{"formula": "La4NdRu4As2P2O6", "sg": "I4/mmm", "xc": "r2SCAN", "bulk modulus K [GPa]": 89}
{"formula": "Li6Cd5SnSb4", "sg": "P1", "case": "(201) surface plane", "xc": "r²SCAN+rVV10", "E_surf [J/m²]": 0.53}
{"formula": "Pb4Sn2VSbO13", "sg": "P21", "case": "temperature: 300", "xc": "r2SCAN", "lattice thermal conductivity κ_L in the c direction at room temperature from the phonon BTE with the r2SCAN functional [W m⁻¹ K⁻¹]": 1.11}
{"formula": "Rb3Zn4As4Br", "sg": "P4/mmm", "xc": "r2SCAN", "electron-phonon resistivity at 300 K [uOhm cm]": 33.5}
{"formula": "FeCoNi6", "sg": "Fm-3m", "xc": "r2SCAN", "bulk modulus K [GPa]": 213}
{"formula": "SmNiB4", "sg": "Cmmm", "case": "(111) surface, another cut, no spin", "xc": "r2SCAN", "E_vac − E_F [eV]": 4.06}
{"formula": "Lu2MgTiO6", "sg": "P21/c", "xc": "MPB, on r²SCAN with the gap of HSE06", "shortest anomalous-dispersion wavelength λ_min of a waveguide [nm]": 589}
{"formula": "NiCo3O7", "sg": "P-1", "xc": "r2SCAN", "shear modulus [GPa]": 128, "E [GPa]": 323}
{"formula": "AlBS3", "sg": "Cc", "xc": "r²SCAN+rVV10", "V/N [Å3/atom]": 17.7}
{"formula": "K3NiH4Br", "sg": "P4/nmm", "case": "temperature: 300", "xc": "Boltzmann equation in PET-MAD, on a structure that the potential relaxed and DFT didn't", "Tr(κ_L)/3 at room temperature (BTE, ML interatomic potential) [W m⁻¹ K⁻¹]": 1.28, "largest principal value of the lattice thermal conductivity tensor at room temperature (machine learning interatomic potential, phonon BTE) [W m⁻¹ K⁻¹]": 1.44, "lattice thermal conductivity along the least conductive direction at room temperature (BTE, machine-learned potential) [W m⁻¹ K⁻¹]": 0.95, "max/min LTC anisotropy at room temperature (MLIP-BTE)": 1.51, "Tr(κ_L)/3 of the isotope-pure crystal at room temperature from the phonon Boltzmann equation with an ML interatomic potential [W m⁻¹ K⁻¹]": 1.28, "average phonon linewidth as a percentage of frequency at room temperature from a BTE calculation with a machine learning potential (MLP) [%]": 5.00}
{"formula": "RbKSnSi3As6", "sg": "C2/c", "case": "temperature: 300", "xc": "Boltzmann equation in r²SCAN", "average κ_L at room temperature (BTE, r2SCAN) [W m⁻¹ K⁻¹]": 0.63, "minimum over directions of the lattice thermal conductivity κ_l at room temperature from r2SCAN Boltzmann transport [W m⁻¹ K⁻¹]": 0.25, "κ_L anisotropy (max/min) at room temperature from the r²SCAN phonon BTE": 3.37, "r2SCAN average phonon linewidth-to-frequency ratio at room temperature [%]": 5.8, "proportion of the phonon thermal conductivity due to interband tunnelling at room temperature in r2SCAN [%]": 32}
{"formula": "Mg3ZnO4", "sg": "Pm-3m", "case": "temperature: 300", "xc": "Boltzmann equation in PET-MAD, on a structure that the potential relaxed and DFT didn't", "Tr(κ_L)/3 at room temperature (BTE, ML interatomic potential) [W m⁻¹ K⁻¹]": 19.36, "largest principal value of the lattice thermal conductivity tensor at room temperature (machine learning interatomic potential, phonon BTE) [W m⁻¹ K⁻¹]": 19.36, "lattice thermal conductivity along the least conductive direction at room temperature (BTE, machine-learned potential) [W m⁻¹ K⁻¹]": 19.36, "max/min LTC anisotropy at room temperature (MLIP-BTE)": 1.00, "Tr(κ_L)/3 of the isotope-pure crystal at room temperature from the phonon Boltzmann equation with an ML interatomic potential [W m⁻¹ K⁻¹]": 20.11, "average phonon linewidth as a percentage of frequency at room temperature from a BTE calculation with a machine learning potential (MLP) [%]": 1.70}
{"formula": "Zn3In2As2Se2S", "sg": "Imm2", "xc": "r2SCAN", "total magnetic moment per atom [Bohr magnetons per atom]": 0.00}
{"formula": "CoZn2Al6", "sg": "I4/mmm", "case": "(101) surface plane, spin polarisation off", "xc": "r2SCAN", "E_surf [J/m²]": 1.28}
{"formula": "MnAlSi", "sg": "P4/mmm", "xc": "r2SCAN", "high-frequency dielectric constant ε_∞ (r2SCAN)": 20.77}
{"formula": "CaCu4P2", "sg": "R-3m", "xc": "r2SCAN", "total magnetic moment per atom [Bohr magnetons per atom]": 0.00}